First-principles data

[transition-state theory on optB88-vdW//r2SCAN+rVV10] amorphous Si3N4 with 4.3 NH2 and 4.3 NH per nm², tricarbonyl(cycloheptatriene)molybdenum adsorbed on a full inhibitor layer of acetic acid (bound by AcOH + NH2* → C2H3O2* + NH3; 4.3 per nm²), less one molecule per cell,, 1.16 nm² cell, gas at 10 Pa (remark: not checked against measurements; one patch of a glass that a learned potential made; the slab has a lower form; with estimated vibrations): log10 of the equilibrium fractional coverage by the intact molecule at 250 °C, ignoring reactions = -4.7
[transition-state theory on rev-vdW-DF2//r2SCAN+rVV10] a-Al2O3 with an OH site density of 7.2 sites/nm², H2 adsorbed on a full inhibitor layer of pivalic acid (bound by tBuCOOH + OH* → C5H9O2* + H2O; 3.6 per nm²), surface cell area 1.11 nm², p = 10 Pa (remark: r2SCAN+rVV10 missed its lab check on layers' densities and losses; one patch of a glass that a learned potential made; the slab has a lower form): log10 of the equilibrium fractional coverage by the intact molecule at 250 °C, ignoring reactions = -7.1
[transition-state theory on ωB97M-V//r2SCAN+rVV10] amorphous SiO2 with 4.1 OH per nm², pentakis(dimethylamido)tantalum adsorbed on a full inhibitor layer of acetic acid (bound by AcOH + OH* → C2H3O2* + H2O; 3.4 per nm²), less one molecule per cell,, 1.45 nm² cell, gas at 10 Pa (remark: not checked against measurements; one patch of a glass that a learned potential made; the slab has a lower form; with estimated vibrations): log10 of the equilibrium fractional coverage by the intact molecule at 250 °C, ignoring reactions = -8.0
[transition-state theory on optB88-vdW//r2SCAN+rVV10] bare W(110), tetrakis(dimethylamido)hafnium adsorbed on a full inhibitor layer of pyridine (bound by pyridine → C5H4N* + ½ H2; 4.7 per nm²), 1.48 nm² cell, gas at 10 Pa (remark: not checked against measurements; with estimated vibrations): log10 of the equilibrium fractional coverage by the intact molecule at 250 °C, ignoring reactions = -8.0
[transition-state theory on rev-vdW-DF2//r2SCAN+rVV10] bare Ru(0001), (dimethylamino)trimethylsilane adsorbed, 1.01 nm² cell, gas at 10 Pa (remark: this method missed its lab check on desorption): log10 of the equilibrium fractional coverage by the intact molecule at 250 °C, ignoring reactions = -4.1
[transition-state theory on optB88-vdW//r2SCAN+rVV10] a-HfO2 with an OH site density of 6.7 sites/nm², (cyclopentadienyl)tris(dimethylamido)hafnium adsorbed on a full inhibitor layer of butylphosphonic acid (bound by BuPO3H2 + OH* → PC4H10O3* + H2O; 3.3 per nm²), surface cell area 1.19 nm², p = 10 Pa (remark: not checked against measurements; one patch of a glass that a learned potential made; with estimated vibrations): log10 of the equilibrium fractional coverage by the intact molecule at 250 °C, ignoring reactions = -5.1
[transition-state theory on r2SCAN+rVV10] a-Ta2O5 with an OH site density of 4.7 sites/nm², H2 adsorbed on a full inhibitor layer of acetic acid (bound by AcOH + OH* → C2H3O2* + H2O; 3.9 per nm²), surface cell area 1.27 nm², p = 10 Pa (remark: this method missed its lab check on layers' densities and losses; one patch of a glass that a learned potential made; the reference surface relaxed to a lower form; the slab has a lower form): log10 of the equilibrium fractional coverage by the intact molecule at 250 °C, ignoring reactions = -7.7
[transition-state theory on rev-vdW-DF2//r2SCAN+rVV10] clean (111) facet of Cu, bis(ethylcyclopentadienyl)ruthenium adsorbed on a full inhibitor layer of ethanethiol (bound by EtSH → C2H5S* + ½ H2; 6.1 per nm²), surface cell area 1.48 nm², p = 10 Pa (remark: not checked against measurements; with estimated vibrations): log10 of the equilibrium fractional coverage by the intact molecule at 250 °C, ignoring reactions = -11.4
[transition-state theory on rev-vdW-DF2//r2SCAN+rVV10] bare TiN(100), bis(tert-butylimido)bis(dimethylamido)molybdenum adsorbed on a full inhibitor layer of trimethoxy(propyl)silane (bound by Si(nPr)(OMe)3 → SiC5H13O2* + CH3O*; 1.7 per nm²), less one molecule per cell,, 1.78 nm² cell, gas at 10 Pa (remark: not checked against measurements; with estimated vibrations): log10 of the equilibrium fractional coverage by the intact molecule at 250 °C, ignoring reactions = -16.3